- β-Si3N4(0001) surface with 6.0 NH2 and 6.0 NH groups per nm², Cl atom (bonded to Si; Cl-Si 2.04 Å; one of 4 alike) of intact adsorbed Si2Cl6, coverage 0.67 per nm²: r2SCAN ΔSCF on r2SCAN+rVV10 geometries (remark: not checked against measurements) Cl 2p3/2 core-level shift with respect to Si-bound Cl in gaseous Si2Cl6 -2.52 eV, initial-state contribution to the Cl 2p3/2 core-level shift relative to Cl bonded to Si in gas-phase Si2Cl6 -1.69 eV, final-state term of ΔBE(Cl 2p3/2) vs. gas-phase Si2Cl6 (reference Cl bonded to Si) -0.83 eV
- bare (-111) surface of monoclinic HfO2, Cl atom (bonded to Hf, and to 2 Hf of the surface) of intact adsorbed HfCl4, coverage 0.76 per nm²: PBEsol ΔSCF on r2SCAN+rVV10 geometries (remark: not checked against measurements; partly dissociated, with a bond stretched by over 18%) Cl 2p3/2 core-level shift with respect to Hf-bound Cl in gaseous HfCl4 -2.30 eV
- Mo(110), with half a layer of O in threefold hollows (2×1), Cl atom (in Cl3Ti; bonded to Ti, and to 2 Mo of the surface) of the adsorbed product of the step TiCl4 → TiCl3* + Cl*, coverage 0.89 per nm²: r2SCAN ΔSCF on r2SCAN+rVV10 geometries (remark: not checked against measurements; the product may have lower forms) BE(Cl 2p3/2) + Φ(adsorbate-free surface) − BE(Cl 2p3/2, Cl bonded to Ti in TiCl4 gas) -2.25 eV, Cl 2p3/2 binding-energy shift excluding final-state relaxation, relative to Cl bound to Ti in gaseous TiCl4 and aligned to the vacuum level by adding the adsorbate-free work function 0.27 eV, final-state contribution to the Cl 2p3/2 core-level shift relative to Cl bonded to Ti in gas-phase TiCl4, with the work function of the adsorbate-free surface added -2.52 eV
- bare non-crystalline Al2O3, Cl atom (bonded to Hf; Cl-Hf 2.36 Å) of intact adsorbed HfCl4, coverage 0.90 per nm²: r2SCAN ΔSCF on r2SCAN+rVV10 geometries (remark: not checked against measurements; one small patch, and a learned potential made the glass; at best metastable, as a reacted form is lower) Cl 2p3/2 core-level shift with respect to Hf-bound Cl in gaseous HfCl4 -1.44 eV, initial-state contribution to the Cl 2p3/2 core-level shift relative to Cl bonded to Hf in gas-phase HfCl4 -0.52 eV, final-state term of ΔBE(Cl 2p3/2) vs. gas-phase HfCl4 (reference Cl bonded to Hf) -0.92 eV